Computed values

r2SCAN predicts that a neutral Si interstitial in SnSi2As4 (No. 111) (28-atom cell) has a largest shift of a host atom of 1.806 Å. r2SCAN+D3(BJ)-ATM gives Ru15SSi16 (No. 146) a computed widest gap near the Fermi level of 0.230 eV and a computed gap between filled and empty levels of 0.000 eV. PBEsol predicts that the (010) surface of Pb5SSe3Te (Cm) (8.7 Å film) has an electron affinity of 3.7 eV. rev-vdW-DF2 gives Si replacing C in NbCrGaC (No. 186) (1 in 8) a density of states within about 0.4 eV of the Fermi level of 0.660 states/eV per atom. LDA predicts that the (010) facet of Cu2O3 (copper(III) oxide) (No. 43) (14.9 Å film) (remark: doubtful: it includes the strain energy of another functional's geometry) has a surface energy of 1.4 J/m2. PBEsol gives a neutral interstitial H atom in BaTiO3 (barium titanate) (No. 12) (30-atom cell) a net spin moment of the cell of 1 μB and a largest spin moment on one atom of 0.304 μB. LDA gives the (001) facet of ZrWSi (No. 62) (8.2 Å film) a work function of 4.3 eV. HSE06 predicts that SrLaPd2As2 (No. 44) has a density of states within about 0.4 eV of the Fermi level of 0.237 states/eV per atom. r2SCAN+SOC predicts that a neutral missing Zr atom in Hf3Zr3NiSb2 (No. 157) (27-atom cell, from the pure elements) (remark: doubtful: it includes the strain energy of another functional's geometry) has a formation energy of 3.1 eV. SevenNet-l3i5 (machine-learned potential) gives MnAu2Ag (No. 119) a volume of 17 Å³/atom. PBEsol+DMFT gives the (100) facet of Pt2PdNi6 (No. 136) (3.8 Å film) a largest lasting moment of a d shell in the paramagnet of 0.844 μB, a largest instantaneous moment of a d shell of 1.054 μB and a mass enhancement of the quasiparticles of 3.219. AM05 gives the (010) surface of SrCa3Zn (Cm) (4.1 Å film) (remark: doubtful: it includes the strain energy of another functional's geometry) a surface energy of 0.7 J/m2. HISS predicts that the (100) surface of Pt5Al (C2/m) (5.7 Å film) (remark: doubtful: it includes the strain energy of another functional's geometry) has a surface energy of 1.7 J/m2. r2SCAN gives Al substituting for Zn (site 4 of 5) in Sr2PtZn7 (C222) (1 in 21) (remark: doubtful) a substitution energy of 0.0 eV. r2SCAN gives Ge replacing Sn (site 2 of 3) in MgLa2Sn8 (No. 65) (1 in 24) (remark: doubtful: this method may have relaxed the cell to another structure than the given one) a substitution energy of 0.2 eV. PBEsol gives the (11-20) facet of BaMgAsH (No. 156) (6.8 Å film) an electron affinity of 2.9 eV. HSE12s predicts that the (001) facet of LaCrF6 (No. 225) (8.4 Å film) has an electron affinity of 2.9 eV. GW (G₀W₀@r2SCAN) predicts that Se replacing N in CN (No. 58) (1 in 32) has a computed widest gap near the Fermi level of 2.496 eV and a computed gap between filled and empty levels of 2.496 eV. HSE06 gives the (100) facet of Au (gold) (No. 12) (8.9 Å film) a work function of 5.1 eV. In the lab, Au (fcc, Fm-3m) shows a work function of 5.22 eV (single crystal, (100) face). HSEsol predicts that Zr4Zn2S (No. 12) has a density of states within about 0.2 eV of the Fermi level of 0.672 states/eV per atom. vdW-DF-cx gives a neutral H interstitial in Ca3Ag2Zn (Cmmm) (24-atom cell) a density of states within about 0.4 eV of the Fermi level of 0.650 states/eV per atom. PBEsol gives Ir6NiRu (Cmmm) a volume of 14 Å³/atom. HISS+SOC gives the (001) surface of BaMoO4 (P21/m) (7.5 Å film) a computed smallest direct gap of 6.705 eV. In experiments on bulk BaMoO4 (scheelite, I41/a), the optical gap is 4.5 eV (powder, ball-milled 5 h at 500 rpm, crystallite size 24 nm, UV-Vis absorption). rVV10 gives a sheet of InS (R-3m) (2 layers) an ionization potential of 6.2 eV.